NbO (space group Pm-3m), at 10 GPa | WC | density of states within about 0.2 eV of the Fermi level 0.375 states/eV per atom
intermetallic Ti₂WNi (space group Fm3̄m), +1.5% uniaxial deformation along [001], cell otherwise fixed | LDA (VWN) | density of states within about 0.2 eV of the Fermi level 0.532 states/eV per atom | mean Fermi velocity 2.997 10⁵ m/s
cadmium zinc tungsten arsenide (CdZn₂WAs₄) (space group I4̄2m), keeping the MgZn₂WAs₄ lattice | vdW-DF2 | density of states within about 0.2 eV of the Fermi level 0.262 states/eV per atom
B2 RuAl, (110)-plane biaxial strain: -0.5% | rSCAN | density of states within about 0.2 eV of the Fermi level 0.757 states/eV per atom | mean Fermi velocity 5.803 10⁵ m/s
intermetallic Zn₃Al (space group I4/mmm) | HSE | density of states within about 0.2 eV of the Fermi level 0.260 states/eV per atom | mean Fermi velocity 16.45 10⁵ m/s
yttrium manganese gallium carbide (YMn₂Ga₂C) (space group P4/mmm), uniaxial strain ε = -2% along [100] | HISS | density of states within about 0.2 eV of the Fermi level 0.291 states/eV per atom | spin polarisation near the Fermi level -7.88 % | largest spin moment on one atom 3.514 μB | energy relative to the unstrained cell 4.010 meV/atom | uniaxial stress, positive in tension -4.035 GPa
intermetallic Ag₂CuSn (space group Pmmm) | GGA-PBEsol | density of states within about 0.2 eV of the Fermi level 0.296 states/eV per atom | mean Fermi velocity 11.23 10⁵ m/s | shear modulus (Hill average) 29.24 GPa | Young's modulus (Hill average) 80.49 GPa | Drude plasma energy (mean over directions) 8.096 eV | resistivity times mean free path, ρλ (mean over directions) 8.882 10⁻¹⁶ Ω m²
intermetallic PdAuIn₂ (space group P4/mmm) | r²SCAN | density of states within about 0.2 eV of the Fermi level 0.275 states/eV per atom | mean Fermi velocity 10.38 10⁵ m/s | Drude plasma energy (mean over directions) 7.216 eV | Drude plasma energy (in the basal plane) 7.398 eV | Drude plasma energy (along c) 6.839 eV | resistivity times mean free path, ρλ (mean over directions) 11.80 10⁻¹⁶ Ω m²